With PBE0-D3(BJ), we obtain for the gas-phase reaction ZnH(SH) → ZnH + SH a Zn-S distance to the leaving ligand in the reactant of 2.155 Å, a total Wiberg-Mayer bond order to the leaving ligand of 0.49, a relaxed force constant of the bond that breaks of 213 N/m, a Bader charge on the leaving ligand in the reactant of -0.47 e and an electronic dissociation energy to unrelaxed fragments of 368 kJ/mol.

With DLPNO-CCSD(T)/CBS//B3LYP-D4 plus ωB97M-V/SMD solvation, we obtain for the aqueous oxidation of the Si-Si bond of SiH2(OH)-SiH2PH2 (a cluster model of phosphorus-doped silicon) by H2O2 (1 M etchant, +3 explicit H2O, multi-step oxidation) (remark: this method missed its lab check) a Gibbs energy barrier at 25 °C (largest rise from the reactants or any minimum reached first) of 95.8 kJ/mol and a log10 of the Eyring rate per bond in s⁻¹ (25 °C, 1 mol/L of etchant) of -4.0.